PBE predicts that Ni6As2P (space group P-6) has a D(E) averaged from about 0.4 eV below to about 0.4 eV above EF of 0.567 states/eV per atom.
PBE+D3(BJ) predicts that YTaSe6 (space group Pm, #6) has a D(E) averaged from about 0.4 eV below to about 0.4 eV above EF of 0.269 states/eV per atom.
r2SCAN gives Ga substituting for Pt in PtNiGeSi (space group Pmn21) (1 in 8) a D(E) averaged from about 0.4 eV below to about 0.4 eV above EF of 0.299 states/eV per atom.
r2SCAN gives TiTaAlC (space group P-3m1, #164) a D(E) averaged from about 0.4 eV below to about 0.4 eV above EF of 0.305 states/eV per atom.
r2SCAN+rVV10 predicts that Y2Re4Si2BC (space group C2/m, #12) has a D(E) averaged from about 0.4 eV below to about 0.4 eV above EF of 0.440 states/eV per atom.
PBEsol gives ordered Si2.5Ge0.5C2 (space group Cm, #8) (remark: doubtful: it relaxed to a cell whose proportions differ from the given one's by over 8%) a D(E) averaged from about 0.4 eV below to about 0.4 eV above EF of 0.094 states/eV per atom.
r2SCAN+rVV10+SOC predicts that a chlorine dopant on a sulfur site (site 3 of 4) in W2NbS4Se2 (space group Cm, #8) (doped with 8.33% chlorine) has a D(E) averaged from about 0.4 eV below to about 0.4 eV above EF of 0.209 states/eV per atom.
PBE predicts that ZrWS2 (space group Pmm2, #25) has a D(E) averaged from about 0.4 eV below to about 0.4 eV above EF of 0.541 states/eV per atom.
PBE predicts that a germanium dopant on a silicon site in ditantalum silicide (space group I4/mcm, #140) (1/8 substitution) has a D(E) averaged from about 0.4 eV below to about 0.4 eV above EF of 0.599 states/eV per atom.
PBE gives a neutral Sn vacancy in SnGe (space group F-43m) (32-atom cell) a D(E) averaged from about 0.4 eV below to about 0.4 eV above EF of 0.308 states/eV per atom.
PBEsol gives MnNiP (space group P-62m) a D(E) averaged from about 0.4 eV below to about 0.4 eV above EF of 0.643 states/eV per atom, a spin polarization ratio near the Fermi energy of -48.44 % and a largest atomic spin magnetic moment of 2.174 Bohr magnetons.
r2SCAN predicts that the neutral hafnium vacancy in HfTaNbC3 (space group Imm2, #44) (cell size N_atoms = 30) has a D(E) averaged from about 0.4 eV below to about 0.4 eV above EF of 0.243 states/eV per atom.
PBE+D3(BJ) predicts that neutral antisite platinum on the sulfur sublattice in Pt3SSe5 (space group P3m1, #156) (cell size N_atoms = 36) has a D(E) averaged from about 0.4 eV below to about 0.4 eV above EF of 0.231 states/eV per atom.
SCAN gives a neutral Zr vacancy in ZrP (space group Fm-3m) (32-atom cell) a D(E) averaged from about 0.4 eV below to about 0.4 eV above EF of 0.428 states/eV per atom.
LDA predicts that a neutral Sn interstitial in NbSnS4 (space group P3m1) (24-atom cell) has a D(E) averaged from about 0.4 eV below to about 0.4 eV above EF of 0.325 states/eV per atom.
r2SCAN predicts that an iodine dopant on a tellurium site in Sn4S5Te2Se (space group Cm, #8) (doped with 25% iodine) has a D(E) averaged from about 0.4 eV below to about 0.4 eV above EF of 0.151 states/eV per atom.
r2SCAN predicts that a neutral hydrogen interstitial defect in iridium oxide (space group P4_2/mnm, #136) (cell size N_atoms = 24) has a D(E) averaged from about 0.4 eV below to about 0.4 eV above EF of 0.431 states/eV per atom.
PBEsol predicts that CrMnO4 (space group Cmmm, #65) has a D(E) averaged from about 0.4 eV below to about 0.4 eV above EF of 0.375 states/eV per atom, a spin polarization ratio near the Fermi energy of -62.22 % and a largest atomic spin magnetic moment of 2.464 Bohr magnetons.
PBEsol predicts that neutral antisite titanium on the phosphorus sublattice (site 1 of 2) in Ti2P (space group P-62m, #189) (cell size N_atoms = 27) has a D(E) averaged from about 0.4 eV below to about 0.4 eV above EF of 0.846 states/eV per atom.
r2SCAN+D3(BJ) predicts that Se (space group Pbam) has a D(E) averaged from about 0.4 eV below to about 0.4 eV above EF of 0.475 states/eV per atom.
PBEsol gives In substituting for Mo in Nb2MoCN2 (space group P-6m2) (1 in 4) a D(E) averaged from about 0.4 eV below to about 0.4 eV above EF of 0.378 states/eV per atom.
PBEsol predicts that a hafnium dopant on an yttrium site in hexagonal Laves phase YOs2 (doped with 25% hafnium) has a D(E) averaged from about 0.4 eV below to about 0.4 eV above EF of 0.924 states/eV per atom.
revTPSS gives Si5PC2 (space group Cm) (far pair) a D(E) averaged from about 0.4 eV below to about 0.4 eV above EF of 0.177 states/eV per atom.
PBEsol predicts that a neutral In vacancy in α′-Ag3In (space group Pm-3m) (32-atom cell) (remark: doubtful) has a D(E) averaged from about 0.4 eV below to about 0.4 eV above EF of 0.287 states/eV per atom.